Simulation summary

rhombohedral Bi2 Ga5 N2 P1 [#160]; SOGGA; D(E) averaged from about 0.2 eV below to about 0.2 eV above E_F: 0.267 states/eV per atom
Pd9CuSn2 [P4/mmm]; DFT (PBEsol); volume per atom: 15.1 A^3/atom
tetragonal Cd1 N2 Si1 [#122], +1.2% (001) biaxial strain; HLE17; effective mass of electrons: 0.31 m₀
monoclinic Ga2 Se1 Te3 Zn1 [#5]; PBEsol+D3(BJ) (remark: doubtful: it includes the strain energy of another functional's geometry); energy relative to the P1 ordering with 50% unlike pairs: -0.871 meV atom⁻¹
orthorhombic ordered AlP0.2As0.8 [#44]; LAK (remark: doubtful: it includes the strain energy of another functional's geometry); heat of formation: -0.61 eV per atom
cubic Ga1 Ni1 W6 [#200]; PBEsol+DMFT; maximum long-time d-shell magnetic moment in the paramagnetic phase: 0.088 μ_B; maximum short-time (τ = 0) d-shell moment: 1.099 μ_B; mass enhancement m*/m: 1.096
NbNi2 [Fd-3m]; DFT (PBEsol); volume per atom: 12.5 A^3/atom
rhombohedral Cd1 Hg2 Mg1 S4 [#160]; HSE06 hybrid DFT; theoretical lowest direct bandgap: 1.258 eV
trigonal Bi2Se3 (bismuth(III) selenide) [#159]; HSEsol; theoretical lowest direct bandgap: 1.226 eV; vs measured: Bi2Se3 (tetradymite, R-3m): band gap = 0.27 eV (298 K)
trigonal Ca2 Mg1 S3 [#164]; r2SCAN meta-GGA; lowest zone-center optical phonon frequency (negative if imaginary): 126.3 cm⁻¹
tetragonal Cs2 F5 Mn1 [#123], +1% (001) biaxial strain; DFT-LDA (remark: not the ground state); maximum atom-resolved spin moment: 3.546 μ_B; magnetocrystalline anisotropy energy E_MCA (positive favors an easy axis): 0.172 meV atom⁻¹; magnetocrystalline anisotropy energy per unit volume (positive values favor an easy axis): 1.387 MJ/m³; m_L (most magnetic element): -0.024 μ_B; ΔE vs. the undeformed cell: 0.354 meV atom⁻¹; mean in-plane stress (negative in compression): 0.399 GPa
Ga6AlN3As4 [R3m]; PET-OMat-S (machine-learned potential); C44: 38.22 GPa; Poisson's ratio (Hill): 0.286; hardness (Vickers, empirical estimate): 5.934 GPa; longitudinal wave velocity of the polycrystalline aggregate: 5.061 km/s; polycrystalline shear wave velocity: 2.769 km/s; Debye temperature derived from elastic moduli: 349.4 K
tetragonal Al1 Co1 Nb1 Ni1 [#131]; DFT (PBEsol) (remark: doubtful); maximum atom-resolved spin moment: 0.853 μ_B
monoclinic Bi1 S5 Sc3 Se1 [#11]; DFT (PBEsol); theoretical lowest direct bandgap: 1.300 eV
orthorhombic Au2 Ge1 Se3 [#36], -1.5% (100) biaxial strain; r²SCAN+D3(BJ); volume per atom: 25.6 A^3/atom
Sn3Si5C8 [P3m1], at 1.5 GPa; SOGGA; D(E) averaged from about 0.4 eV below to about 0.4 eV above E_F: 0.185 states/eV per atom
monoclinic Mg1 Sn5 Te6 [#12]; MACE-MPA-0 (machine-learned potential); heat of formation: -0.39 eV per atom
rhombohedral Ba1 P2 Zr1 [#166]; PET-MAD-S 1.6 (machine-learned potential); lowest zone-center optical phonon frequency (negative if imaginary): 92.02 cm⁻¹
tetragonal Ge1 Hg8 [#139]; HSE06 hybrid DFT; D(E) averaged from about 0.2 eV below to about 0.2 eV above E_F: 0.369 states/eV per atom
hexagonal Br1 H1 Pb1 Se1 [#186]; revTPSS; volume per atom: 28.4 A^3/atom
orthorhombic Cr1 Hf5 [#65]; DFT (PBEsol); D(E) averaged from about 0.2 eV below to about 0.2 eV above E_F: 1.182 states/eV per atom
ScNi2Si3 [I4/mmm], +1% uniaxial strain along [100]; N12; D(E) averaged from about 0.4 eV below to about 0.4 eV above E_F: 0.484 states/eV per atom; ΔE vs. the undeformed cell: 0.769 meV atom⁻¹; uniaxial stress (+ tensile, − compressive): 1.825 GPa
rhombohedral ordered GeS0.2Te0.8 [#166]; SevenNet-l3i5 (machine-learned potential) (remark: without LO-TO splitting); highest phonon wavenumber at q = 0 (without LO–TO splitting): 201 cm⁻¹
tetragonal Cu2 Pd1 Sc2 [#139]; HSE06 hybrid DFT; heat of formation: -0.57 eV per atom